Simulation summary

As1 Ca2 I1 [R-3m]; hybrid DFT (HSE06); energy of formation -1.55 eV per atom